First-principles data

When Be₂ZrHf₃Ge₂Te₂ (P6̄m2) is calculated with r2SCAN+rVV10, the theoretical band gap is 0.0 eV.